{"compound": "SnZrS3", "space_group": "Pnma, #62", "method": "r2SCAN+rVV10", "share of Sn s in the valence edge [%]": 20}